First-principles data

When a CuTe/F-terminated diamond (111) Schottky junction is calculated with r²SCAN with HSE06 band edges (remark: this method failed its lab check), the n-type SBH is 1.75 eV and the p-type SBH is 3.55 eV.
When MoSi2 (001) [I4/mmm] on InGaSb2 (001) [P-4m2] [zincblende (100)] is calculated with r²SCAN+rVV10 with HSE06 band edges (remark: this method failed a lab check: a barrier's change between two metals on one substrate), the n-type SBH is 0.21 eV and the p-type SBH is -0.10 eV.
We ran r²SCAN with HSE06 band edges on TiNi on InGaP2(001) (remark: this method failed its lab check) and found that its n-type SBH is 0.72 eV and its p-type SBH is 1.02 eV.
When a Ti3Pd5/diamond (110) Schottky junction is calculated with r²SCAN with HSE06 band edges (remark: this method failed its lab check), the n-type SBH is 4.29 eV and the p-type SBH is 1.00 eV.